{"formula": "monoclinic ZrO2", "sg": "P21/c", "case": "Mg on Zr's site next to N on O's site, charge +2, spin 1/2, on the O site with 3 Zr at a mean 2.09 Å, about C1 symmetry, nucleus: Zr with 7 O at 2.09 to 2.28 Å, 3.31 Å from the atom with the most spin", "xc": "r2SCAN on HSE06 geometries", "remark": "the isotropic part is numerically unsure by about 3 MHz; the isotropic part lacks core polarization; in a test radical the isotropic part was over 25% off the all-electron value", "isotropic component of the ⁹¹Zr hyperfine tensor [MHz]": -16.5}